Computed values

crystal & space group & theory & result \\
\hline
Pd6Ge2P & P-62m & DFT (r2SCAN) & magnetization M 0.00 μ_B/atom \\
BaLaCrO$_4$ & Cmc2$_1$, orthorhombic & r2SCAN+U & V/N 14.2 Å3/atom \\
Cs2NaLuF6 & Fm-3m & r2SCAN+rVV10 & density ρ 5.46 g cm⁻³; signed distance to the hull of all other phases (positive above) -47 meV/atom; cohesive energy 4.90 eV atom⁻¹ \\
LiPtGa2 & Fm-3m & DFT (r2SCAN) & formation energy -0.65 eV atom⁻¹ \\